Computed values

Within B3LYP-D4/C-PCM, the first transition state in the aqueous cleavage of the Ge-O bond of Ge(OH)3-OSiH3 (a cluster model of SiGe's oxide) by acid hydrolysis with H3O⁺ (4 further explicit waters, etchant at 1 mol/L, associative path; at this point: Ge-O forms) is found to have a Ge–O distance to the leaving group of 1.789 angstrom, an imaginary-mode frequency ν_i (magnitude) of 71 cm-1, a Ge···O distance for the bond being formed of 2.740 angstrom and an angle between the incoming and leaving groups at the reaction center of 174 °.

the third transition state (TS3) on the pathway in which OH⁻ attacks Ge(OH)-OGeOH (a cluster representing GeO) in water and cleaves its Ge–O bond (3 further explicit waters, etchant at 1 mol/L, associative path; at this point: Ge-O breaks) was studied in B3LYP-D4/C-PCM, where its Ge–O distance to the leaving group equals 3.406 angstrom and its imaginary-mode frequency ν_i (magnitude) equals 52 cm-1.

the seventh transition state in the aqueous cleavage of the Ge-O bond of Ge(OH)3-OSiH3 (a cluster model of SiGe's oxide) by oxalic acid (3 further explicit waters, etchant at 1 mol/L, associative path; at this point: Ge-O breaks) was studied in B3LYP-D4/C-PCM, where its Ge–O distance to the leaving group equals 2.523 angstrom and its imaginary-mode frequency ν_i (magnitude) equals 31 cm-1.

Within B3LYP-D4/C-PCM, the second transition state for hydrolysis of the Ge–O bond in the GeO2 cluster model Ge(OH)3-OGe(OH)3 in water (2 further explicit waters, in pure water, associative path; at this point: 2 H transfers) is found to have a Ge–O distance to the leaving group of 1.821 angstrom and an imaginary-mode frequency ν_i (magnitude) of 626 cm-1.

the first intermediate in the aqueous cleavage of the Ge-O bond of Ge(OH)3-OSiH3 (a cluster model of SiGe's oxide) by acid hydrolysis with H3O⁺ (6 further explicit waters, etchant at 1 mol/L, associative path; at this point: adduct) was studied in B3LYP-D4/C-PCM, where its Ge–O distance to the leaving group equals 1.827 angstrom.

Within B3LYP-D4/C-PCM, the reaction intermediate for Ge–O bond cleavage by HF2⁻ in the GeO2 cluster model Ge(OH)3-OGe(OH)3 in aqueous solution (2 further explicit waters, etchant at 1 mol/L, associative path; at this point: adduct) is found to have a Ge–O distance to the leaving group of 1.884 angstrom, a length of the new Ge-F bond of 1.871 angstrom and a ∠(new ligand–central atom–leaving group) of 179 °.

Within B3LYP-D4/C-PCM, the second intermediate in the cleavage of the Ge–O bond of the GeO2 cluster model Ge(OGeH3)(OH)2-OGeH3 by HF2⁻ in aqueous solution (3 further explicit waters, etchant at 1 mol/L, associative path; at this point: adduct) is found to have a Ge–O distance to the leaving group of 2.016 angstrom, a length of the new Ge-F bond of 1.839 angstrom and a ∠(new ligand–central atom–leaving group) of 179 °.

the intermediate in the aqueous cleavage of the Ge-O bond of GeH(GeH3)2-OH (a cluster model of germanium) by water (3 further explicit waters, in pure water, associative path; at this point: adduct) was studied in B3LYP-D4/C-PCM, where its Ge–O distance to the leaving group equals 2.198 angstrom.

the product complex of the gas-phase ligand exchange Hf(CH3O)4 + GeH4 → HfH(CH3O)3 + GeH3OCH3 (singlet) was studied in ωB97X-D3(BJ), where its germanium–oxygen distance for the bond that the reaction forms equals 1.83 angstrom and its Mayer bond order of the Ge–O bond formed in the reaction equals 0.78.

Within B3LYP-D4/C-PCM, the third transition structure of aqueous HF cleaving the Ge-O bond of Ge(OH)-OGeOH (GeO cluster model) with H3O⁺ present (3 further explicit waters, etchant at 1 mol/L, its parts already together, associative path; at this point: H transfer) is found to have a Ge–O distance to the leaving group of 1.933 angstrom and an imaginary-mode frequency ν_i (magnitude) of 652 cm-1.